Calculated properties

Compound, Space group, System, Functional, Remark, Result
cubic double perovskite strontium aluminum tantalate, -, "neutral Sr vacancy, 40-atom cell, μi = μi(pure element)", PET-OMAD-S (machine-learned potential), -, formation energy 8.13 eV
Ag2 Al1 Mg1, "Fm3̄m, no. 225", -, DFT (PBE), -, volume 17.3 Å³ per atom
Mg2 N4 Si1 Sn1, "Pc, no. 7", -, DFT (PBE), doubtful: it includes the strain energy of another functional's geometry, formation energy -0.63 eV per atom
boron phosphide, "P6₃/mmc, no. 194", "atomically thin sheet, 2 ML", rev-vdW-DF2, -, electron affinity 4.91 eV
Ge1 Mg2 N4 Si1, "P2₁, no. 4", "C replacing N (site 4 of 4), 1/16 substitution", vdW-DF, -, net spin moment of the cell 1 μB; largest spin moment on one atom 0.681 μB
titanium orthosilicate(010) slab, "Cmmm, no. 65", d_slab = 12.6 Å, PET-OMAD-S (machine-learned potential), -, surface energy 1.04 J/m²
Co1 Ni1 Si4, "P4/mmm, no. 123", "neutral Si-on-Ni antisite defect, 24-atom cell, μi = μi(pure element)", DFT (PBE), doubtful: it includes the strain energy of another functional's geometry, formation energy 3.24 eV
Cd3Al2SnO8, Cm, "neutral Cd vacancy (site 2 of 3), 28-atom cell, from the pure elements", DFT (PBEsol), -, formation energy 5.23 eV
S1 Se1 Sn1, "P3m1, no. 156", "Cl replacing S (site 2 of 2), 1/8 substitution", PBEsol+D3(BJ), doubtful: it includes the strain energy of another functional's geometry, substitution energy -0.32 eV
B2 LiHg(110) slab, -, d_slab = 11.5 Å, WC, -, density of states within about 0.2 eV of the Fermi level 0.387 states/eV per atom
Ga1 In1 Sb2(112̄0) slab, "P3m1, no. 156", d_slab = 4.5 Å, DFT-LDA, doubtful: it includes the strain energy of another functional's geometry, surface energy 0.44 J/m²
Hf5CN4, I4/m, -, PET-OMat-S (machine-learned potential), -, volume 11.9 Å³ per atom
As3 Ga1 In2(112̄0) slab, "P3m1, no. 156", d_slab = 6.3 Å, r2SCAN meta-GGA, doubtful: it includes the strain energy of another functional's geometry, surface energy 0.61 J/m²
Mo3 N4 Ti1, "P3̄m1, no. 164", -, DFT-LDA, -, bulk modulus 374 GPa
Pd2 Pt1, "P3̄m1, no. 164", "neutral Pd vacancy (next to 9 Pd and 3 Pt), supercell size: 24 atoms, chemical potential limit: Pd-rich", DFT (PBE), -, formation energy 1.02 eV
C2 Si1 W1, "P3m1, no. 156", -, DFT (PBEsol), -, lowest optical phonon at the zone centre (negative if imaginary) 147.6 cm⁻¹